Simulation summary

Formula & Symmetry & Case & Functional & Remark & Result \\
\hline
hafnium aluminum arsenide Hf6AlAs2 & P-62m, #189 & - & HSE06 & doubtful: it includes the strain energy of another functional's geometry & heat of formation -0.7 eV/atom \\
ordered ScSe0.5S0.5 & P63/mmc, #194 & Cl incorporated on the Se sublattice, site fraction 1/8 & rev-vdW-DF2 & - & mean density of states in a window of roughly ±0.4 eV centred on E_F 0.442 states/eV per atom \\
Pd2Au5Ag intermetallic & Pbam, #55 & Cd incorporated on the Au sublattice (site 1 of 3), site fraction 1/20 & vdW-DF2 & - & mean density of states in a window of roughly ±0.4 eV centred on E_F 0.345 states/eV per atom \\
ordered Hf0.25Zr0.5Ti0.25S2 & P2, #3 & nanosheet, 2-layer slab & HSE06+D3 & - & calculated E_g^dir 1.606 eV \\
Ni3Cu2Ga intermetallic & P-3m1, #164 & Pt incorporated on the Cu sublattice, site fraction 1/12 & PBEsol+DMFT & - & largest local d moment surviving at long times in the paramagnet 0.105 μ_B; max. instantaneous d moment 0.996 μ_B \\
Sc4NiCu3 & P4/mmm & neutral Sc vacancy (8-fold site), 32-atom cell & HSE06 & - & mean density of states in a window of roughly ±0.4 eV centred on E_F 0.580 states/eV per atom \\
scheelite-type SrMoO4 & I41/a & As substituting for Mo, 1 in 4 & r2SCAN & - & cell spin magnetic moment 1 μ_B; highest spin magnetic moment among all atomic sites 0.190 μ_B \\
Nd2CN2O2 & P-3m1, #164 & (11-20) surface plane, thickness t = 3.8 Å & MACE-MPA-0 (machine-learned potential) & - & γ_surf 0.8 J/m² \\
Sr2IrIn2 intermetallic & C2/m, #12 & - & HSE12s & - & calculated electronic band gap 0.0 eV \\
ordered In0.5Ga0.5MnO3 & R3, #146 & Cl incorporated on the O sublattice (3-fold site), site fraction 1/24 & HSE06 & - & calculated width of the largest electronic gap close to E_F 1.405 eV; calculated energy separation between the highest filled and lowest empty states 1.405 eV; cell spin magnetic moment 33 μ_B; highest spin magnetic moment among all atomic sites 4.321 μ_B \\
CaY2Zn2 intermetallic & P4/mbm, #127 & - & r2SCAN & - & unit-cell parameter a 8.264 Å; length of lattice vector c 3.819 Å; crystal density 4.440 g/cm3; average nearest-neighbor distance 3.111 Å; minimum interatomic distance 3.082 Å \\
RuB & P-6m2 & (11-20) surface, 5.7 Å film & HSE06 & - & mean density of states in a window of roughly ±0.2 eV centred on E_F 0.298 states/eV per atom \\
In2Ga3AlSb6 & P-4m2 & Tl substituting for In, 12.5% Tl & HISS & - & calculated width of the largest electronic gap close to E_F 0.938 eV; calculated energy separation between the highest filled and lowest empty states 0.938 eV \\
TaOI2 & C2/m, #12 & nanosheet, 1-layer & mTASK & - & conduction band minimum below the vacuum level 3.6 eV \\
barium molybdenum telluride BaMo3Te3 & P63/m, #176 & - & PET-MAD-S 1.6 (machine-learned potential) & - & mean atomic volume 27 Å3/atom \\
cesium silver hafnium selenide Cs2Ag2HfSe4 & C222, #21 & neutral missing Hf atom, calculated in a cell of 36 atoms & r²SCAN-L & - & calculated width of the largest electronic gap close to E_F 1.496 eV; calculated energy separation between the highest filled and lowest empty states 0.091 eV \\